Calculated properties

* ordered InSe₀.₅S₀.₅ (space group P3m1), two-dimensional (2D) nanosheet, 2-layer slab: PBE+D3(BJ) mean NN distance 2.599 Å, thickness d from the bottommost to the topmost atom 13.39 Å, mean layer spacing 8.020 Å
* ordered Sn₀.₇₅Ge₀.₂₅C, two-dimensional (2D) nanosheet: PBEsol mean NN distance 1.958 Å, thickness d from the bottommost to the topmost atom 0.000 Å, lattice parameter along the a axis 6.955 Å, average distance from Ge to its 3 nearest neighbors 1.902 Å, average distance from Sn to its 3 nearest neighbors 2.045 Å
* theta-NTa (space group P-6m2), (11-20) face, 8.8 Å thick layer: PBEsol mean NN distance 2.145 Å, height difference between the highest and lowest nuclei in the film 7.141 Å, shortest interatomic distance 2.049 Å
* Ca₃Cl₂Cu₂O₄ (space group I4/mmm), (101) face, 3.8 Å thick layer: PBE mean NN distance 2.183 Å, height difference between the highest and lowest nuclei in the film 3.695 Å, shortest interatomic distance 1.925 Å
* rutile-type Br₂Ca (space group P4₂/mnm), (001) face, 11.0 Å thick layer: r²SCAN mean NN distance 2.822 Å, height difference between the highest and lowest nuclei in the film 8.853 Å, shortest interatomic distance 2.778 Å
* In₃Ru (space group P4₂/mnm), (001) face, 11.1 Å thick layer: PBE mean NN distance 2.702 Å, height difference between the highest and lowest nuclei in the film 10.74 Å, shortest interatomic distance 2.660 Å
* PbSnTe₂ (space group R-3m), (11-20) face, 8.9 Å thick layer: LDA mean NN distance 2.962 Å, height difference between the highest and lowest nuclei in the film 6.862 Å, shortest interatomic distance 2.936 Å
* AgCuAl3 (space group P3m1), (11-20) surface, 4.2 Å film: PBEsol mean NN distance 2.551 Å, height difference between the highest and lowest nuclei in the film 2.464 Å, shortest interatomic distance 2.516 Å